Computed values

We ran DFT-r2SCAN on Ti₃SiN(0 1 0) surface [Cmcm, no. 63] (outermost layer a half layer of Si, subsurface a half layer of Si and 2 Ti) and found that its displacement of surface silicon atoms away from the middle of the slab is -0.10 angstrom.